Computed values

When rock-salt TmTe (Fm-3m) (4f electrons in the valence) is calculated with B3LYP, the calculated direct gap E_g^dir is 1.51 eV. As measured, TmTe (Fm-3m) has a band gap of 0.3 eV (approximate value). We ran r2SCAN, corrected for spin-orbit coupling on monoclinic LaSbS2Br2 (No. 14) and found that its calculated direct gap E_g^dir is 2.49 eV. When alamosite (lead metasilicate) is calculated with r2SCAN0, the calculated direct gap E_g^dir is 5.20 eV. We ran B3LYP on monoclinic In2Na2SiS6 (No. 9) (at the r2SCAN geometry) and found that its calculated direct gap E_g^dir is 3.73 eV. When it is measured, the band gap is 3.27 eV (monoclinic). We ran HSE06 hybrid DFT on HgF2 (Fm-3m) and found that its calculated direct gap E_g^dir is 2.89 eV. We ran DFT (PBE) on AsSeI (P21/c) and found that its calculated direct gap E_g^dir is 1.44 eV. When cubic cesium tin(IV) iodide (Cs2SnI6) (No. 225) is calculated with r2SCAN, corrected for spin-orbit coupling, the calculated direct gap E_g^dir is 0.36 eV. We ran r2SCAN0 on orthorhombic potassium ferrite (KFeO2) (No. 61) and found that its calculated direct gap E_g^dir is 6.08 eV.